Simulation summary

compound; system; functional; remark; result
non-crystalline TiO2 with 4.1 OH groups per square nanometre and Mo(=NtBu)2(NMe2) grafted onto O by dimethylamine elimination between Mo(=NtBu)2(NMe2)2 and a surface O-H group; reaction Mo(NtBu)2(NMe2)* + H2 → MoH(NtBu)2* + HNMe2 (with further changes of bonds), in-plane cell area 1.46 nm², pressure of the gas 10 Pa; transition-state theory on rev-vdW-DF2//r2SCAN+rVV10; "not checked against measurements; one patch of a glass that a learned potential made; other bonds change too; the precursor's own reaction is doubtful"; "log10 of the net rate per site in s⁻¹ at 150 °C, for this reaction in the absence of competing ones -3.7; log10 of the net rate per site in s⁻¹ at 250 °C, for this reaction in the absence of competing ones -2.7; log10 of the net rate per site in s⁻¹ at 350 °C, for this reaction in the absence of competing ones -1.9; log10 of the net rate per site in s⁻¹ at 450 °C, for this reaction in the absence of competing ones -1.4"
distorted bare cubic TaN(100) surface; "reaction MoO2Cl2 → MoO2Cl* + Cl* at a full inhibitor layer of aniline (bound by aniline → C6H6N* + ½ H2; 3.9 per nm²), A = 1.54 nm² per cell"; optB88-vdW//r2SCAN+rVV10; "not checked against measurements; a surface atom is drawn up, over an unknown barrier; its electronic state is in doubt; the ideal slab's distortion is peculiar to this cell"; ΔE, separated reactants → adsorbed products -1.12 eV
Ru(0001) with a (2×2) overlayer of 0.25 ML O in hcp hollow sites; "reaction HfCl4 → HfCl3* + Cl* at a full inhibitor layer of aniline (bound by aniline → C6H6N* + ½ H2; 4.0 per nm²), less one molecule per cell,, A = 1.76 nm² per cell"; r2SCAN+rVV10; "not checked against measurements; from a constrained structure, not a true saddle"; "apparent activation energy relative to the separated reactants -2.16 eV; activation energy from the adsorbed state 0.05 eV; ΔE_TS = E_TS(with inhibitor) − E_TS(without inhibitor), best site on each surface 0.15 eV"
bare Pt(111) surface; reaction Ru(acac)2(CO)2 → Ru(acac)2(CO)* + CO* (Ru(acac)2(CO)2 = bis(acetylacetonato)dicarbonylruthenium), A = 1.67 nm² per cell; rev-vdW-DF2//r2SCAN+rVV10; "not checked against measurements; its electronic state is in doubt"; ΔE, separated reactants → adsorbed products -2.71 eV
silicon (100)-(2×1) surface in which every dimer carries one NH2 group and one hydrogen atom (NH2 always on the same side of the row); reaction N-H* + Ru(dmbd)(CO)3 → N-Ru(CO)3(dmbd·H)* (Ru(dmbd)(CO)3 = tricarbonyl(2,3-dimethylbutadiene)ruthenium), A = 1.18 nm² per cell; r2SCAN+rVV10; -; "interatomic distance across the newly formed H–C bond in the relaxed product 1.11 Å; interatomic distance across the newly formed Ru–N bond in the relaxed product 2.04 Å"
amorphous WO3 with 4.1 OH per nm² (a model of tungsten's native oxide), carrying the product of Mo(PhEt)2 → Mo(PhEt)* + PhEt; reaction Mo(PhEt)* + H2 → Mo(H2)* + PhEt, in-plane cell area 1.46 nm², pressure of the gas 10 Pa; transition-state theory on optB88-vdW//r2SCAN+rVV10; "not checked against measurements; a lower path may exist; from a constrained structure, not a true saddle; one patch of a glass that a learned potential made; the precursor's own reaction is doubtful; with estimated vibrations"; "log10 of the net rate per site in s⁻¹ at 150 °C, for this reaction in the absence of competing ones -8.3; log10 of the net rate per site in s⁻¹ at 250 °C, for this reaction in the absence of competing ones -6.0; log10 of the net rate per site in s⁻¹ at 350 °C, for this reaction in the absence of competing ones -4.4; log10 of the net rate per site in s⁻¹ at 450 °C, for this reaction in the absence of competing ones -3.2"
bare W(110); "reaction Mo(NMe2)4 → C8H23MoN4* + H* (by C-H scission; Mo(NMe2)4 = tetrakis(dimethylamido)molybdenum) at a full inhibitor layer of butanethiol (bound by BuSH → C4H9S* + ½ H2; 6.1 per nm²), 1.48 nm² cell, gas at 10 Pa"; transition-state theory on optB88-vdW//r2SCAN+rVV10; "not checked against measurements; from a constrained structure, not a true saddle; the final products' energy is unknown; with estimated vibrations"; "log10 of the net rate per site in s⁻¹ at 150 °C, for this reaction in the absence of competing ones -89.0; log10 of the net rate per site in s⁻¹ at 250 °C, for this reaction in the absence of competing ones -73.2; log10 of the net rate per site in s⁻¹ at 350 °C, for this reaction in the absence of competing ones -62.4"
TiN(111) terminated by a full O overlayer where the next N plane would sit, with one H per three O; "reaction C5H13O2Si* + H2 → C5H14O2Si + H* at a full inhibitor layer of trimethoxy(propyl)silane (bound by Si(nPr)(OMe)3 + H* → SiC5H13O2* + CH4O; 1.8 per nm²), A = 1.62 nm² per cell"; rev-vdW-DF2//r2SCAN+rVV10; "r2SCAN+rVV10 missed its lab check on layers' densities and losses; a lower path may exist"; "activation energy from the adsorbed state 2.81 eV; apparent activation energy relative to the separated reactants 2.71 eV"
amorphous SiO2 with 4.1 OH/nm²; "reaction O-H* + CoCp(CO)2 → O-Co(CO)2* + CpH (CoCp(CO)2 = dicarbonyl(cyclopentadienyl)cobalt) at a full inhibitor layer of acetic acid (bound by AcOH + OH* → C2H3O2* + H2O; 3.4 per nm²), in-plane cell area 1.45 nm², pressure of the gas 10 Pa"; transition-state theory on optB88-vdW//r2SCAN+rVV10; "not checked against measurements; from a constrained structure, not a true saddle; one patch of a glass that a learned potential made; the slab has a lower form; with estimated vibrations"; base-10 logarithm of the unimolecular rate constant from the adsorbed state in s⁻¹ at 250 °C -12.5
amorphous Al2O3 with 7.2 OH/nm²; "MoCl5 adsorbed on a full inhibitor layer of FC6H4NH2 (bound by FC6H4NH2 + OH* → C6H5NF* + H2O; 3.6 per nm²), A = 1.11 nm² per cell"; transition-state theory on optB88-vdW//r2SCAN+rVV10; "not checked against measurements; one patch of a glass that a learned potential made; the adsorbed precursor is ionized, so this holds only at about one per cell; the slab has a lower form; with estimated vibrations"; "molecular desorption activation energy from the local Arrhenius slope at 400 °C 0.89 eV; base-10 logarithm of the rate constant for desorption of the intact molecule in s⁻¹ at 250 °C 8.0; base-10 logarithm of the rate constant for desorption of the intact molecule in s⁻¹ at 400 °C 9.9; base-10 logarithm of the rate constant for desorption of the intact molecule in s⁻¹ at 550 °C 11.1"
amorphous HfO2 with 6.7 OH per nm²; "tetraisopropoxohafnium adsorbed on a full inhibitor layer of acetic acid (bound by AcOH + OH* → C2H3O2* + H2O; 6.7 per nm²), less one molecule per cell,, 1.19 nm² cell"; r2SCAN+rVV10; "a better pose may have been missed; crowded by its periodic images; one patch of a glass that a learned potential made"; "shortest hafnium–carbon distance, from the molecule to an inhibitor 3.71 Å; precursor Hf height above the top non-hydrogen atom of the undisturbed layer 2.3 Å; net Bader charge of the adsorbed molecule 0.01 e"
Si0.5Ge0.5(100), with OH on each dimer's Si and H on its Ge, on alternate sides of the row; reaction O-H* + Hf(NMe2)4 → O-Hf(NMe2)3* + HNMe2 (Hf(NMe2)4 = tetrakis(dimethylamido)hafnium), 1.22 nm² cell, gas at 10 Pa; transition-state theory on HSE06-D3(BJ)//r2SCAN+rVV10; "r2SCAN+rVV10 missed its lab check on sticking probabilities; an upper limit; no saddle was found; one random arrangement of the alloy"; log10 of the reaction probability per surface collision at 250 °C 0.0
disordered RuO2/Ru(0001) with 3.8 OH nm⁻², a stand-in for ruthenium's native oxide; "reaction C3H9OSi* + H2O → C3H10OSi + OH* at a full inhibitor layer of (dimethylamino)trimethylsilane (bound by SiMe3(NMe2) + H* → SiC3H9* + C2H7N; 2.5 per nm²), in-plane cell area 1.57 nm², pressure of the gas 10 Pa"; transition-state theory on optB88-vdW//r2SCAN+rVV10; "r2SCAN+rVV10 missed its lab check on layers' densities and losses; a higher saddle may lie on the way; a structure isn't fully relaxed; its electronic state is in doubt; one patch of a glass that a learned potential made"; log10 of the rate constant of the reverse reaction in s⁻¹ at 250 °C 12.5
a-Si3N4 surface bearing 4.3 NH2 groups and 4.3 NH groups per nm²; "reaction [C2H3O2]* + MoCp2H2 → H* + [C2H3O2]MoH(C5H5)2 (MoCp2H2 = bis(cyclopentadienyl)dihydridomolybdenum) at a full inhibitor layer of acetic acid (bound by AcOH + NH2* → C2H3O2* + NH3; 4.3 per nm²), less one molecule per cell,, in-plane cell area 1.16 nm², pressure of the gas 10 Pa"; transition-state theory on HSE06-D3(BJ)//r2SCAN+rVV10; "not checked against measurements; a higher saddle may lie on the way; an unconfirmed saddle; its edge-sharing tetrahedra may be unusually reactive; one patch of a glass that a learned potential made; the slab has a lower form; with estimated vibrations"; "activation energy of the reaction from the adsorbed state, from the local Arrhenius slope at 250 °C 3.09 eV; base-10 logarithm of the unimolecular rate constant from the adsorbed state in s⁻¹ at 250 °C -18.2; log10 of the rate constant of the reverse reaction in s⁻¹ at 250 °C -4.3; log10 of the reaction probability per surface collision at 250 °C -27.6"
wurtzite CoO(0001) with 5.7 bridging OH per nm² (a model of cobalt's native oxide); "reaction C6H11O* + H2 → C6H12O + H* at a full inhibitor layer of 3-hexyne (bound by hexyne + H* → C6H11*; 2.8 per nm²), 1.40 nm² cell"; r2SCAN+rVV10; -; interatomic distance across the newly formed H–Co bond in the relaxed product 1.60 Å
bare Mo(110) surface; "reaction AlCl3 → AlCl2* + Cl* at a full inhibitor layer of butanethiol (bound by BuSH → C4H9S* + ½ H2; 5.9 per nm²), A = 1.54 nm² per cell"; optB88-vdW//r2SCAN+rVV10; "not checked against measurements; from a constrained structure, not a true saddle; the inhibitors move aside, over an unknown barrier; the top may be a constrained point on the way into the layer"; "apparent activation energy relative to the separated reactants 2.27 eV; ΔE_TS = E_TS(with inhibitor) − E_TS(without inhibitor), best site on each surface 4.68 eV"
clean (010) surface of orthorhombic NiSi (Pnma, b < a and b < c); "reaction Hf(NMe2)4 → Hf(NMe2)3* + NMe2* (Hf(NMe2)4 = tetrakis(dimethylamido)hafnium) at a full inhibitor layer of aniline (bound by aniline → C6H6N* + H*; 2.7 per nm²), A = 1.13 nm² per cell"; optB88-vdW//r2SCAN+rVV10; "not checked against measurements; from a constrained structure, not a true saddle; the slab has a lower form"; "apparent activation energy relative to the separated reactants 1.46 eV; activation energy from the adsorbed state 2.77 eV; ΔE_TS = E_TS(with inhibitor) − E_TS(without inhibitor), best site on each surface 3.45 eV"
bare Cu(111) surface; "reaction HfCl4 → HfCl3* + Cl* at a full inhibitor layer of 1-hexene (bound by BuCHCH2 → C6H11* + ½ H2; 2.7 per nm²), in-plane cell area 1.48 nm², pressure of the gas 10 Pa"; transition-state theory on optB88-vdW//r2SCAN+rVV10; "not checked against measurements; the inhibitors move aside, over an unknown barrier; the top may be a constrained point on the way into the layer; with estimated vibrations"; "base-10 logarithm of the unimolecular rate constant from the adsorbed state in s⁻¹ at 250 °C 11.0; log10 of the rate constant of the reverse reaction in s⁻¹ at 250 °C 10.1; log10(forward TOF / s⁻¹) at 250 °C, without the back reaction 4.0"
clean NiAl(110); "MoCl5 adsorbed on a full inhibitor layer of butanethiol (bound by BuSH → C4H9S* + ½ H2; 6.5 per nm²), less one molecule per cell,, A = 0.92 nm² per cell"; rev-vdW-DF2//r2SCAN+rVV10; "not checked against measurements; the adsorbed precursor is ionized, so this holds only at about one per cell; the reference layer relaxed to a lower form"; adsorption energy of the intact molecule, negative when bound -1.32 eV
bare CoSi2(111), ending in a Si-Co-Si trilayer; "reaction Hf(NMe2)4 → C8H23HfN4* + H* (by C-H scission; Hf(NMe2)4 = tetrakis(dimethylamido)hafnium) at a full inhibitor layer of aniline (bound by aniline → C6H6N* + H*; 3.6 per nm²), 1.10 nm² cell"; rev-vdW-DF2//r2SCAN+rVV10; "not checked against measurements; from a constrained structure, not a true saddle"; "apparent activation energy relative to the separated reactants 3.33 eV; activation energy from the adsorbed state 3.98 eV; ΔE_TS = E_TS(with inhibitor) − E_TS(without inhibitor), best site on each surface 5.25 eV"
Si0.5Ge0.5(100) (2×1) with a single H on each atom of every dimer versus amorphous SiO2, 4.1 OH/nm²; initial uptake of bis(cyclopentadienyl)ruthenium with no inhibitor, at 10 Pa precursor; transition-state theory on HSE06-D3(BJ)//r2SCAN+rVV10 (no better than guessing on published processes); "r2SCAN+rVV10 missed its lab check on sticking probabilities; first steps on ideal surfaces, not a film's selectivity; one patch of a glass that a learned potential made; the slab has a lower form; this approach missed its lab check on selectivity"; "log10 of the uptake rate on SiGe:H relative to that on SiO2, 150 °C 0.9; log10 of the uptake rate on SiGe:H relative to that on SiO2, 250 °C -0.1; log10 of the uptake rate on SiGe:H relative to that on SiO2, 350 °C -0.6"
amorphous MoO3 surface bearing 4.1 OH groups per square nanometer, a model of the native oxide on Mo metal; "reaction [C2H5O]* + HfCl4 → Cl* + [C2H5O]HfCl3 at a full inhibitor layer of ethanol (bound by EtOH + OH* → C2H5O* + H2O; 3.4 per nm²), less one molecule per cell,, in-plane cell area 1.46 nm², pressure of the gas 10 Pa"; transition-state theory on rev-vdW-DF2//r2SCAN+rVV10; "not checked against measurements; in the adsorbed product the ligand only bridges to the surface; one patch of a glass that a learned potential made; other bonds change too; with estimated vibrations"; "−k_B d ln k_des/d(1/T) of the gaseous product at 250 °C 1.41 eV; base-10 logarithm of the product desorption rate constant in s⁻¹ at 250 °C 6.0"